Relaxed structures from a DFT study of the reaction H(g) + H* → H2(g) (abstraction by a radical) at a surface Si atom at a step's edge on H-covered Si(001)-2×1 with unrebonded SB steps

They can include metastable forms and reference structures, such as a clean host or a free molecule. Learned potentials proposed many of the starting structures, and made any amorphous part.

A slab (H99Si204, net moment 1 μB), relaxed in r2SCAN+rVV10 with the first 128 atoms held:
303
Lattice="15.3748 0 0 0 30.7495 0 0 0 22.5" pbc="T T F"
H 1.922 0.789 6
H 5.766 0.789 6
H 9.609 0.789 6
H 13.453 0.789 6
H 1.922 3.055 6
H 5.766 3.055 6
H 9.609 3.055 6
H 13.453 3.055 6
H 1.922 4.633 6
H 5.766 4.633 6
H 9.609 4.633 6
H 13.453 4.633 6
H 1.922 6.899 6
H 5.766 6.899 6
H 9.609 6.899 6
H 13.453 6.899 6
H 1.922 8.476 6
H 5.766 8.476 6
H 9.609 8.476 6
H 13.453 8.476 6
H 1.922 10.742 6
H 5.766 10.742 6
H 9.609 10.742 6
H 13.453 10.742 6
H 1.922 12.32 6
H 5.766 12.32 6
H 9.609 12.32 6
H 13.453 12.32 6
H 1.922 14.586 6
H 5.766 14.586 6
H 9.609 14.586 6
H 13.453 14.586 6
H 1.922 16.164 6
H 5.766 16.164 6
H 9.609 16.164 6
H 13.453 16.164 6
H 1.922 18.43 6
H 5.766 18.43 6
H 9.609 18.43 6
H 13.453 18.43 6
H 1.922 20.007 6
H 5.766 20.007 6
H 9.609 20.007 6
H 13.453 20.007 6
H 1.922 22.273 6
H 5.766 22.273 6
H 9.609 22.273 6
H 13.453 22.273 6
H 1.922 23.851 6
H 5.766 23.851 6
H 9.609 23.851 6
H 13.453 23.851 6
H 1.922 26.117 6
H 5.766 26.117 6
H 9.609 26.117 6
H 13.453 26.117 6
H 1.922 27.695 6
H 5.766 27.695 6
H 9.609 27.695 6
H 13.453 27.695 6
H 1.922 29.961 6
H 5.766 29.961 6
H 9.609 29.961 6
H 13.453 29.961 6
Si 1.922 1.922 6.968
Si 5.766 1.922 6.968
Si 9.609 1.922 6.968
Si 13.453 1.922 6.968
Si 1.922 5.766 6.968
Si 5.766 5.766 6.968
Si 9.609 5.766 6.968
Si 13.453 5.766 6.968
Si 1.922 9.609 6.968
Si 5.766 9.609 6.968
Si 9.609 9.609 6.968
Si 13.453 9.609 6.968
Si 1.922 13.453 6.968
Si 5.766 13.453 6.968
Si 9.609 13.453 6.968
Si 13.453 13.453 6.968
Si 1.922 17.297 6.968
Si 5.766 17.297 6.968
Si 9.609 17.297 6.968
Si 13.453 17.297 6.968
Si 1.922 21.14 6.968
Si 5.766 21.14 6.968
Si 9.609 21.14 6.968
Si 13.453 21.14 6.968
Si 1.922 24.984 6.968
Si 5.766 24.984 6.968
Si 9.609 24.984 6.968
Si 13.453 24.984 6.968
Si 1.922 28.828 6.968
Si 5.766 28.828 6.968
Si 9.609 28.828 6.968
Si 13.453 28.828 6.968
Si 0 1.922 8.327
Si 3.844 1.922 8.327
Si 7.687 1.922 8.327
Si 11.531 1.922 8.327
Si 0 5.766 8.327
Si 3.844 5.766 8.327
Si 7.687 5.766 8.327
Si 11.531 5.766 8.327
Si 0 9.609 8.327
Si 3.844 9.609 8.327
Si 7.687 9.609 8.327
Si 11.531 9.609 8.327
Si 0 13.453 8.327
Si 3.844 13.453 8.327
Si 7.687 13.453 8.327
Si 11.531 13.453 8.327
Si 0 17.297 8.327
Si 3.844 17.297 8.327
Si 7.687 17.297 8.327
Si 11.531 17.297 8.327
Si 0 21.14 8.327
Si 3.844 21.14 8.327
Si 7.687 21.14 8.327
Si 11.531 21.14 8.327
Si 0 24.984 8.327
Si 3.844 24.984 8.327
Si 7.687 24.984 8.327
Si 11.531 24.984 8.327
Si 0 28.828 8.327
Si 3.844 28.828 8.327
Si 7.687 28.828 8.327
Si 11.531 28.828 8.327
Si 0 0.002 9.624
Si 3.844 0.002 9.624
Si 7.687 0.002 9.624
Si 11.531 0.002 9.624
Si 0 7.686 9.624
Si 3.843 7.686 9.624
Si 7.687 7.686 9.624
Si 11.531 7.686 9.624
Si 0.001 3.844 9.745
Si 3.843 3.844 9.746
Si 7.688 3.844 9.746
Si 11.53 3.844 9.746
Si 3.861 11.514 9.715
Si 7.671 11.514 9.714
Si 11.548 11.514 9.714
Si 15.358 11.514 9.714
Si 3.862 15.373 9.684
Si 7.668 15.369 9.689
Si 11.555 15.373 9.684
Si 15.355 15.372 9.686
Si 3.878 19.218 9.683
Si 7.653 19.218 9.683
Si 11.565 19.218 9.683
Si 15.34 19.218 9.682
Si 3.864 23.065 9.686
Si 7.667 23.065 9.686
Si 11.551 23.065 9.686
Si 15.355 23.065 9.686
Si 3.861 26.923 9.714
Si 7.67 26.923 9.714
Si 11.548 26.923 9.714
Si 15.358 26.923 9.714
Si 1.922 0.021 10.932
Si 5.766 0.006 10.932
Si 9.609 0.021 10.932
Si 13.453 0.006 10.932
Si 1.922 7.667 10.932
Si 5.766 7.68 10.932
Si 9.609 7.666 10.932
Si 13.453 7.681 10.932
Si 1.922 15.328 10.994
Si 9.614 15.325 10.992
Si 1.922 19.218 10.953
Si 9.608 19.215 10.955
Si 1.922 23.109 10.995
Si 9.609 23.108 10.994
Si 1.922 11.443 11.053
Si 9.609 11.441 11.051
Si 5.766 11.514 11.139
Si 13.453 11.518 11.14
Si 5.764 15.384 11.1
Si 13.454 15.386 11.099
Si 5.766 19.216 11.126
Si 13.452 19.218 11.126
Si 5.765 23.051 11.1
Si 13.453 23.051 11.1
Si 5.765 26.919 11.14
Si 13.453 26.919 11.14
Si 1.922 26.994 11.052
Si 9.609 26.993 11.052
Si 1.922 3.844 11.153
Si 5.766 3.844 11.152
Si 9.609 3.844 11.154
Si 13.453 3.844 11.151
Si 1.922 13.383 12.334
Si 9.61 13.377 12.337
Si 1.922 17.287 12.268
Si 9.609 17.281 12.27
Si 9.609 21.149 12.268
Si 1.922 21.15 12.268
Si 1.922 25.054 12.334
Si 9.609 25.054 12.334
Si 1.922 1.831 12.416
Si 5.766 1.825 12.411
Si 9.609 1.831 12.416
Si 13.453 1.825 12.411
Si 1.922 5.856 12.416
Si 5.766 5.862 12.412
Si 9.609 5.857 12.417
Si 13.453 5.862 12.411
Si 1.922 9.487 12.399
Si 5.765 9.501 12.407
Si 9.61 9.487 12.398
Si 13.453 9.502 12.407
Si 1.922 28.949 12.399
Si 5.766 28.934 12.407
Si 9.609 28.949 12.399
Si 13.453 28.935 12.407
Si 5.76 13.473 12.499
Si 13.452 13.482 12.495
Si 5.766 17.291 12.525
Si 13.452 17.294 12.522
Si 5.765 21.142 12.522
Si 13.453 21.142 12.522
Si 5.766 24.955 12.496
Si 13.453 24.956 12.496
Si -0.001 1.21 13.629
Si 3.845 1.21 13.628
Si 7.687 1.21 13.629
Si 11.532 1.21 13.628
Si -0.001 6.477 13.628
Si 3.844 6.477 13.629
Si 7.687 6.481 13.63
Si 11.532 6.477 13.629
Si 0 8.889 13.624
Si 3.843 8.888 13.624
Si 7.688 8.895 13.624
Si 11.53 8.889 13.623
Si 0 29.548 13.624
Si 3.843 29.548 13.624
Si 7.688 29.548 13.624
Si 11.531 29.548 13.624
Si 7.76 13.537 13.733
Si 0.07 13.481 13.768
Si 3.769 13.478 13.773
Si 11.461 13.476 13.771
Si 0.11 17.298 13.761
Si 3.732 17.297 13.762
Si 7.798 17.302 13.764
Si 11.42 17.295 13.763
Si 0.111 21.139 13.761
Si 3.733 21.139 13.761
Si 7.798 21.144 13.76
Si 11.42 21.138 13.761
Si 0.071 24.957 13.768
Si 3.773 24.957 13.768
Si 7.759 24.96 13.768
Si 11.46 24.956 13.768
H 0.086 12.263 14.639
H 3.748 12.261 14.645
H 11.451 12.258 14.641
H 0.087 26.174 14.64
H 3.756 26.174 14.64
H 7.775 26.179 14.636
H 11.443 26.173 14.64
H 3.847 1.738 15.025
H 7.684 1.738 15.025
H 11.534 1.738 15.025
H 15.371 1.738 15.025
H 3.846 5.949 15.025
H 11.535 5.949 15.025
H 15.371 5.949 15.025
H 7.684 5.953 15.027
H 0.008 9.419 15.019
H 3.836 9.418 15.019
H 7.696 9.43 15.017
H 11.523 9.419 15.019
Si 0.715 15.387 14.996
Si 3.126 15.388 14.998
Si 8.41 15.391 15.007
Si 10.818 15.384 14.999
Si 0.718 19.219 14.979
Si 3.125 19.218 14.98
Si 8.405 19.226 14.98
Si 10.812 19.218 14.979
Si 0.716 23.05 14.996
Si 3.127 23.049 14.996
Si 10.815 23.049 14.996
Si 8.404 23.053 14.996
H 0.008 29.018 15.019
H 3.836 29.018 15.019
H 7.695 29.018 15.019
H 11.523 29.018 15.019
H 0.177 15.406 16.389
H 3.661 15.407 16.391
H 7.865 15.412 16.396
H 11.357 15.403 16.391
H 0.181 19.219 16.372
H 3.662 19.219 16.373
H 7.869 19.225 16.373
H 11.349 19.218 16.372
H 0.18 23.031 16.389
H 3.663 23.031 16.389
H 7.867 23.032 16.389
H 11.351 23.031 16.389
